formula	system	functional	remark	result
CHC adsorbed on the Rh(111) surface precovered with 4.0 × 10^14 C atoms/cm²	A = 1.01 nm²	RPBE//rev-vdW-DF2	the same calculation in rev-vdW-DF2 missed its lab check on clean surfaces	energy of formation from CH₄(g) and H₂(g) 3.70 eV; change in adsorption energy relative to the clean surface (positive = weaker binding) 0.50 eV
near-interface V_O, SiO₂ on the polar faces of Al₀.₂₅Ga₀.₇₅N	1.8 Å into the amorphous SiO2 from interface 2, the N face, (000-1), of Al0.25Ga0.75N against SiO2, at a site bonded to 1 Ga + 1 Si, Fermi level at the VBM of Al0.25Ga0.75N, against O2 molecules	HSE06	one site in one model; the defect moves or rebonds away from this site; not converged with the cell's size; not checked against measurements	formation energy for a defect charge of +2 -0.51 eV; formation energy for a defect charge of +1 2.51 eV
zinc substituting for aluminum near the interface of amorphous Al₂O₃ on amorphous InGaZnO₄	0.9 Å into the amorphous Al2O3 from interface 1, at a site bonded to 4 O, Fermi level at the VBM of amorphous InGaZnO4, against hcp Zn and fcc Al	r²SCAN	one site in one model; includes a wider rearrangement of the stack; not converged with the cell's size; not checked against measurements	formation energy for a defect charge of +1 5.79 eV; formation energy for a defect charge of 0 5.94 eV
Al(CH₃) adsorbate on the Al/Ru-terminated RuAl(110) facet	-	optB88-vdW//rev-vdW-DF2	the same calculation in rev-vdW-DF2 missed its lab check	E_f [reference phases: Al(s), CH₄(g), H₂(g)] -1.03 eV
CH₃CH(CH₃)N adsorbed on Al/Cu-terminated θ-CuAl₂(101)	-	RPBE//rev-vdW-DF2	the same calculation in rev-vdW-DF2 missed its lab check	formation energy relative to CH₄(g), NH₃(g) and H₂(g) 2.39 eV
arsenic on the gallium site near the interface of Al₂O₃ on cation-terminated In₀.₅Ga₀.₅As(001)	0.6 Å into the In0.5Ga0.5As from interface 1, the upper cation-terminated (001) face of In0.5Ga0.5As against Al2O3, at a site bonded to 2 As + 2 O, Fermi level at the VBM of In0.5Ga0.5As, against grey As and α-Ga	HSE06	one site in one model; not converged with the cell's size; a hybrid's energy for a metal is a doubtful reference; not checked against measurements	formation energy for a defect charge of +1 1.61 eV; formation energy for a defect charge of 0 1.88 eV
CHOH adsorbed on the Ir(211) surface precovered with 12.8 × 10^14 F atoms/cm²	A = 1.09 nm²	optB88-vdW//rev-vdW-DF2	the same calculation in rev-vdW-DF2 missed its lab check on clean surfaces	formation energy relative to CH₄(g), H₂O(g) and H₂(g) 0.29 eV; change in adsorption energy relative to the clean surface (positive = weaker binding) -0.18 eV
substitutional tin on the silicon site in the vicinity of the polar-face 4H-SiC/SiO₂ interface	1.2 Å into the amorphous SiO2 from interface 2, the C face, (000-1), of 4H-SiC against SiO2, at a site bonded to 1 C + 3 O, Fermi level at the VBM of 4H-SiC, against grey Sn and Si	r²SCAN	one site in one model; includes a wider rearrangement of the stack; its depth differs with its charge; not checked against measurements	formation energy for a defect charge of -1 7.06 eV; formation energy for a defect charge of -2 9.49 eV